Calculated properties

compound  system  method  remark  atoms-in-molecules (AIM) charge on Al in the ground state [e]  Bader atomic charge q(Al) in the core-hole final state, hole charge counted [e]
clean AlN(10-10)  surface Al atom (bonded to 3 N, and to N of the adsorbate; level with the adsorbate-free surface's top heavy atom) beside intact adsorbed SiH3(NiPr2), surface coverage 1.08 nm⁻²  r2SCAN on r2SCAN+rVV10 geometries  at best metastable, as a reacted form is lower  2.38  2.59